{"formula": "SbSc2", "sg": "P4/nmm", "xc": "PBEsol", "resistivity from phonons at 300 K (in the basal plane) [μΩ cm]": 29.21, "resistivity from phonons at 300 K (along c) [μΩ cm]": 172.3, "electron-phonon coupling constant λ": 0.252, "electrons' mean free path at 300 K [nm]": 4.684}
{"formula": "CGeTa2", "sg": "P63/mmc", "xc": "r2SCAN", "resistivity from phonons at 300 K (in the basal plane) [μΩ cm]": 19.78, "resistivity from phonons at 300 K (along c) [μΩ cm]": 15.92, "electron-phonon coupling constant λ": 0.381, "electrons' mean free path at 300 K [nm]": 8.772}
{"formula": "tantalum hemicarbide", "sg": "P-31m", "xc": "r2SCAN", "resistivity from phonons at 300 K (in the basal plane) [μΩ cm]": 36.40, "resistivity from phonons at 300 K (along c) [μΩ cm]": 23.80, "electron-phonon coupling constant λ": 0.364, "electrons' mean free path at 300 K [nm]": 6.460, "measured": "Ta2C (hexagonal): resistivity = 80 μΩ cm"}
{"formula": "Pd5Zn2Cu", "sg": "I4/mmm", "case": "on the lattice of Pd5Au2Cu", "xc": "PBEsol", "resistivity from phonons at 300 K (in the basal plane) [μΩ cm]": 12.67, "resistivity from phonons at 300 K (along c) [μΩ cm]": 15.08, "electron-phonon coupling constant λ": 0.312, "electrons' mean free path at 300 K [nm]": 8.077}